DFT results

P-substituted (112)[1-10] STGB (Mo site) of C11b MoSi₂, 1.22 solute atoms per nm² / DFT-PBEsol (remark: not checked against measurements) / segregation energy from the same sort of site in bulk MoSi2 (negative if bound) (most stable site): -2.42 eV
the aqueous cleavage of the Zn-O bond of Zn(OH)(H2O)2-OGa(OH)2(H2O) (a cluster model of an oxide of In, Ga, Zn or Sn, such as IGZO or ITO) by oxalic acid, 3 further explicit waters, etchant at 1 mol/L, an alternative to the lowest path found, a path on which the metal first binds the new group / ωB97M-V/C-PCM//B3LYP-D4 (remark: this method missed its lab check; rough, as a constrained structure stands in for a saddle; the metal has fewer neighbors than in many solids, so may react far more easily than its film; the metal may hold too few waters; ωB97M-V's barriers on metals are below measured ones; forms with a further bridge, which can be much lower, were left out) / Gibbs energy barrier at 25 °C (largest rise from the reactants or any minimum reached first): 32.6 kJ/mol
CHC(C)O(a) → CCO(a) + CH(a) on the iridium (211) surface / optB88-vdW//rev-vdW-DF2 (remark: not checked against measurements) / reaction energy (each species adsorbed separately): 0.04 eV
reaction Ru(CH2CHCHCH2)(PhEt)* → Ru(CH2CHCHCH)(PhEt)* + H* on Ru(10-15), PhEt: ethylbenzene / optB88-vdW//rev-vdW-DF2 (remark: the same calculation in rev-vdW-DF2 missed its lab check) / activation barrier from the adsorbed reactant: 0.82 eV / energy of the transition state relative to the gas-phase reactant: -3.63 eV
the gas-phase reaction BiH2Me → BiH + CH4 / ωB97M-V//PBE0-D3(BJ) (remark: not checked against measurements; the products need a change of spin) / activation enthalpy at 298 K (one step): 151.7 kJ/mol / Gibbs energy of activation at 298 K and 1 bar (one step): 150 kJ/mol / Gibbs energy of activation at 500 K and 1 bar (one step): 149 kJ/mol / Gibbs energy of activation at 700 K and 1 bar (one step): 149 kJ/mol
gas-phase dissociation LaH(NHMe)2⁻ → La(NHMe)2⁻ + H / ωB97M-V//ωB97X-D3(BJ) (remark: not checked against measurements) / dissociation energy at 0 K: 2.63 eV
oxygen vacancy in TiN(001)/amorphous Ta₂O₅/TiN(001) capacitor stack with 5.2 nm⁻² of additional oxygen, 10.5 Å from the electrode's outer plane at interface 1, in the amorphous Ta2O5, at a site bonded to 2 Ta, 8.6×10¹³ per cm² / LAK (remark: one site in one model; a lone defect's would differ; not checked against measurements) / formation energy at the electrode's Fermi level (against O2 molecules): 4.29 eV / scavenging energy to move this site's O into the electrode (negative if favourable) (on an inner site of the electrode's N, which is pushed towards the interface or into it): 4.64 eV / scavenging energy to move this site's O into the electrode (negative if favourable) (in a vacancy of N that the electrode already has): -0.31 eV / energy to move this site's O to the nearer interface (negative if favourable): 2.72 eV
Si (silicon), Naᵢ center, charge +1, no free-carrier scattering, 1e20 defects/cm³ / HSE06 (partly with r2SCAN force constants) + T-matrix and Boltzmann transport (remark: the same calculation in r2SCAN missed its lab check on dopants that give free carriers) / lattice thermal conductivity at 300 K (with only the defect's force-constant change, as if it had no mass): 129 W/(m K)